First-principles data

LDA gives a (001)-oriented β-bismuth ferrite surface (space group Pnma, #62) (5.4 Å thick layer) (remark: not the ground state; doubtful: it includes the strain energy of another functional's geometry) a surface energy of 1.1 J/m2.
AM05 predicts that a (100) film of BaCdBiF (about 9 Å thick (on the ordered crystal's own axes)) has an ionization potential of 2.6 eV.